Calculated properties

InSnRbBr₅Cl [P1] / DFT-PBEsol (remark: doubtful: the cell and its end members may not have kept one structure) / enthalpy of mixing ΔH_mix from the P312 end members RbSnInCl₆ and RbSnInBr₆ -0.316 meV per atom